Calculated properties

Within PBEsol, trigonal MoCrCN in #156 (-2% biaxial strain in the (0001) plane) is found to have a volume of 10.7 Å³ per atom.

Within PBE, monoclinic AlGaIn2N4 in #8 (+1% uniaxial strain along [100]) is found to have a volume of 13.5 Å³ per atom.

orthorhombic Al8EuSr in #65 (-1.5% biaxial strain in the (001) plane) was studied in PBE, where its volume equals 21.4 Å³ per atom.

InGaN2 in Cm (-3% uniaxial strain along [001]) was studied in PBEsol, where its volume equals 13.2 Å³ per atom.